| Formula | Space group | Method | Elastic shear modulus [GPa] | Young's modulus E [GPa] | Poisson coefficient | Density ρ [g/cc] | Bulk modulus [GPa] | Elastic anisotropy index Aᵁ |
|---|---|---|---|---|---|---|---|---|
| Y₄SbTe₃ | Pm3̄m | r2SCAN+rVV10 | 33.3 | 86.1 | 0.29 | 6.15 | 68.7 | 3.3 |